Calculated properties

Calculations on SbS6IF6 [P2/c] with r²SCAN+rVV10 yield an average Bader volume of Sb of 8.2 Å3, an average Bader volume of S of 22.8 Å3, an average Bader volume of I of 36.9 Å3 and an average Bader volume of F of 16.5 Å3.
Calculations on Cs2ZrF6 [P-3m1] with HSE yield a calculated lowest direct bandgap of 9.22 eV and a calculated energy gap including spin-orbit interaction of 9.18 eV.
With r²SCAN+U, we obtain for Pu7AsBr12 [R-3] a DOS-weighted average of E − EF over occupied As 4p states of -2.88 eV, a 4p-projected electron count per Br site in the occupied bands of 5.3 and a DOS-weighted average of E − EF over occupied Br 4p states of -5.01 eV.
Calculations on ordered LaNi2Ge1.5Si0.5 [P-4m2] with r²SCAN yield an average interband dielectric loss factor ε″ over the 800–2500 nm band of 29.